Simulation summary

When amorphous indium zinc oxide (1:5 In:Zn) with one O replaced by N (on a fourfold-coordinated O site with Zn (1.90, 1.91, 1.92 Å) and In (2.30 Å) neighbors in the pristine host) is calculated with HSE06 (relaxed in HSE06) (remark: a learned potential made the glass; not checked against measurements, and a related check on crystals missed; one site in one model; may include the glass's own relaxation), the transition level above valence band (+1/-1) is 1.18 eV.
We ran r2SCAN with HSE06 band edges + a polaron self-interaction correction on Mg on B's site in Al7BN8 (space group Cm) (an ordered alloy) (remark: the host's gap may be too narrow; this method missed its lab check) and found that its transition level above valence band (0/-1) is 0.77 eV and its transition level below conduction band (0/-1) is 4.31 eV.
When the etch step *Ga + *OH + HCl(g) → *Ga-Cl + H2O(g) (HCl turning OH into H2O) on (10$\bar{1}$0)-oriented GaN with one Ga–OH bond per surface Ga and one N–H bond per surface N (periodic slab with a lateral area of 0.99 nm²) is calculated with rev-vdW-DF2//r2SCAN+rVV10 (remark: not checked against measurements; a higher saddle may lie on the way; the saddle covers only a later part of the step; the saddle covers only part of the step), the reverse barrier (from the adsorbed products) is 0.48 eV.
We ran PBEsol ΔSCF on r2SCAN+rVV10 geometries on a C atom (in C5MoO5; bonded to O and Mo; one of 3 alike) of the adsorbed product of the step Mo(CO)6 → Mo(CO)5* + CO* on bare W(110) (coverage 0.88 per nm²) (remark: not checked against measurements; the product may have lower forms) and found that its core-level C 1s binding-energy shift (relative to C bonded to O and Mo in gaseous hexacarbonylmolybdenum, after adding the adsorbate-free surface's work function) is -2.57 eV.
When the reaction 3 RuSi(s) + Ru(acac)2(CO)2(g) → 3 SiO2(s) + 4 Ru(s) + 17/2 C(s) + 7/2 CH4(g) (acac: acetylacetonate) is calculated with optB88-vdW//rev-vdW-DF2 (remark: this method missed its lab check, putting depositions too far uphill), the electronic reaction energy is -15.09 eV, the reaction free energy with each gas at 1 bar (200 °C) is -15.77 eV, the reaction free energy with each gas at 1 bar (300 °C) is -15.88 eV and the reaction free energy with each gas at 1 bar (400 °C) is -15.97 eV.
When Al(hfac)(CH3) adsorbed on Ru(0001) (hfac: hexafluoroacetylacetonate) is calculated with rev-vdW-DF2, the net Bader charge on the adsorbate is -0.44 e, the work function change on adsorption (one adsorbate per 1.59 nm²) is 0.03 eV and the highest harmonic wavenumber of the adsorbate is 3051 cm-1.
We ran r2SCAN+rVV10//PBE0-D3(BJ) on the gas-phase reaction AlHBr2 → AlHBr + Br (remark: not checked against measurements) and found that its reaction enthalpy at 298 K is 414.9 kJ/mol.
When brittle cleavage parallel to the (111) crystallographic plane of cubic Si (space group Fd$\bar{3}$m, cubic) (cleaved between atomic layers spaced 2.36 Å apart) is calculated with r2SCAN+rVV10 on r2SCAN geometries (remark: not checked against measurements), the relaxed work of separation (both faces together, in the 1×1 cell) is 3.40 J/m², the rigid work of separation (both faces together, unrelaxed) is 3.46 J/m² and the peak traction (in rigid separation, estimated at r2SCAN's peak opening) is 22.8 GPa.